First-principles data

Calculations on a film, in (001) orientation, of CaIn$_2$Ir$_4$Sn$_4$ (about 14 Å thick (on the ordered crystal's own axes)) with DFT-LDA yield a mean density of states in a window of roughly ±0.2 eV centred on E$_F$ of 0.442 states/eV per atom.
With r2SCAN+D3(BJ)-ATM, we obtain for a cadmium substitutional on silver (site 3 of 3) in CaAg$_6$Al$_6$ (C2/m) (1 in 12) (remark: doubtful: it includes the strain energy of another functional's geometry) a ΔE$_{sub}$ of 0.5 eV.